{"formula": "MoI4* dissociation into MoI3* and I* on the Si-terminated (112) surface of tetragonal MoSi2 with 7.3 preadsorbed H atoms per nm²", "case": "periodic surface cell of 1.24 square nanometres", "xc": "rev-vdW-DF2", "remark": "the surface itself rearranges; the layer rearranges into a higher form than its reference, and a lower one may exist", "Mo-I distance in the transition state (breaking bond) [Å]": 3.64, "magnitude of the transition state's imaginary frequency (rigid slab) [cm-1]": 40, "net Bader charge on the adsorbate in the transition state [e]": -0.87, "zero-point correction to the forward barrier [eV]": -0.01}